r2SCAN+U predicts that Sr3InCrO6 [No. 167] has a Pugh's ratio B/G of 1.73, a longitudinal wave speed c_L of 6.07 km s⁻¹, a speed of sound (transverse waves) of 3.47 km s⁻¹, a Debye velocity of 3.86 km s⁻¹, a Debye characteristic temperature of 479 K and a κ_min of 1.3 W/(m·K).

DFT-r2SCAN gives PdCu4Ag [No. 216] (remark: metallic, and in good metals electrons carry most of the heat) a Pugh's ratio B/G of 2.75, a longitudinal wave speed c_L of 4.71 km s⁻¹, a speed of sound (transverse waves) of 2.33 km s⁻¹, a Debye velocity of 2.62 km s⁻¹, a Debye characteristic temperature of 331 K and a κ_min of 0.94 W/(m·K).

DFT-r2SCAN predicts that Zr2Nb3Ru [No. 194] (remark: metallic, and in good metals electrons carry most of the heat) has a Pugh's ratio B/G of 2.88, a longitudinal wave speed c_L of 5.45 km s⁻¹, a speed of sound (transverse waves) of 2.65 km s⁻¹, a Debye velocity of 2.98 km s⁻¹, a Debye characteristic temperature of 331 K and a κ_min of 0.83 W/(m·K).

DFT-r2SCAN gives LaAuS2 [No. 57] a Pugh's ratio B/G of 2.03, a longitudinal wave speed c_L of 3.51 km s⁻¹, a speed of sound (transverse waves) of 1.92 km s⁻¹, a Debye velocity of 2.14 km s⁻¹, a Debye characteristic temperature of 223 K and a κ_min of 0.50 W/(m·K).

r2SCAN+U gives Nb3Mo(PO4)6 [No. 146] a Pugh's ratio B/G of 1.54, a longitudinal wave speed c_L of 5.99 km s⁻¹, a speed of sound (transverse waves) of 3.54 km s⁻¹, a Debye velocity of 3.92 km s⁻¹, a Debye characteristic temperature of 480 K and a κ_min of 1.2 W/(m·K).

DFT-r2SCAN predicts that ordered In0.75Al0.25P [No. 215] has a Pugh's ratio B/G of 1.95, a longitudinal wave speed c_L of 5.41 km s⁻¹, a speed of sound (transverse waves) of 2.99 km s⁻¹, a Debye velocity of 3.33 km s⁻¹, a Debye characteristic temperature of 342 K and a κ_min of 0.75 W/(m·K).

DFT-r2SCAN gives terbium sesquioxide (Tb2O3) [No. 206] a Pugh's ratio B/G of 2.35, a longitudinal wave speed c_L of 5.47 km s⁻¹, a speed of sound (transverse waves) of 2.85 km s⁻¹, a Debye velocity of 3.19 km s⁻¹, a Debye characteristic temperature of 384 K and a κ_min of 1.0 W/(m·K).

r2SCAN+U gives W4O4(PO4)5 [Cc] a Pugh's ratio B/G of 1.60, a longitudinal wave speed c_L of 4.77 km s⁻¹, a speed of sound (transverse waves) of 2.79 km s⁻¹, a Debye velocity of 3.09 km s⁻¹, a Debye characteristic temperature of 378 K and a κ_min of 0.97 W/(m·K).

DFT-r2SCAN gives Mn7GaN2 [No. 123] (remark: metallic, and in good metals electrons carry most of the heat) a Pugh's ratio B/G of 1.53, a longitudinal wave speed c_L of 5.92 km s⁻¹, a speed of sound (transverse waves) of 3.50 km s⁻¹, a Debye velocity of 3.88 km s⁻¹, a Debye characteristic temperature of 498 K and a κ_min of 1.3 W/(m·K).

DFT-r2SCAN gives ScHf2Zr7 [No. 71] (remark: metallic, and in good metals electrons carry most of the heat) a Pugh's ratio B/G of 2.07, a longitudinal wave speed c_L of 4.50 km s⁻¹, a speed of sound (transverse waves) of 2.44 km s⁻¹, a Debye velocity of 2.72 km s⁻¹, a Debye characteristic temperature of 284 K and a κ_min of 0.64 W/(m·K).

DFT-r2SCAN predicts that Nd3Cu4Sn4 [No. 71] (remark: metallic, and in good metals electrons carry most of the heat) has a Pugh's ratio B/G of 1.56, a longitudinal wave speed c_L of 4.39 km s⁻¹, a speed of sound (transverse waves) of 2.58 km s⁻¹, a Debye velocity of 2.86 km s⁻¹, a Debye characteristic temperature of 305 K and a κ_min of 0.68 W/(m·K).

r2SCAN+rVV10 predicts that AuBrF6 [P21] has a Pugh's ratio B/G of 2.34, a longitudinal wave speed c_L of 2.26 km s⁻¹, a speed of sound (transverse waves) of 1.18 km s⁻¹, a Debye velocity of 1.32 km s⁻¹, a Debye characteristic temperature of 159 K and a κ_min of 0.42 W/(m·K).

DFT-r2SCAN gives Mg2CuZn2 [Cmc21] (remark: metallic, and in good metals electrons carry most of the heat) a Pugh's ratio B/G of 1.56, a longitudinal wave speed c_L of 5.05 km s⁻¹, a speed of sound (transverse waves) of 2.97 km s⁻¹, a Debye velocity of 3.29 km s⁻¹, a Debye characteristic temperature of 387 K and a κ_min of 0.95 W/(m·K).

DFT-r2SCAN gives Sc4Mg3Bi [No. 12] (remark: metallic, and in good metals electrons carry most of the heat) a Pugh's ratio B/G of 2.03, a longitudinal wave speed c_L of 4.67 km s⁻¹, a speed of sound (transverse waves) of 2.55 km s⁻¹, a Debye velocity of 2.84 km s⁻¹, a Debye characteristic temperature of 296 K and a κ_min of 0.66 W/(m·K).

DFT-r2SCAN predicts that LaIr2SnP [No. 129] (remark: metallic, and in good metals electrons carry most of the heat) has a Pugh's ratio B/G of 2.39, a longitudinal wave speed c_L of 4.55 km s⁻¹, a speed of sound (transverse waves) of 2.36 km s⁻¹, a Debye velocity of 2.64 km s⁻¹, a Debye characteristic temperature of 291 K and a κ_min of 0.71 W/(m·K).

r2SCAN+U gives BaVAs2O8 [No. 14] a Pugh's ratio B/G of 1.97, a longitudinal wave speed c_L of 4.24 km s⁻¹, a speed of sound (transverse waves) of 2.33 km s⁻¹, a Debye velocity of 2.60 km s⁻¹, a Debye characteristic temperature of 320 K and a κ_min of 0.84 W/(m·K).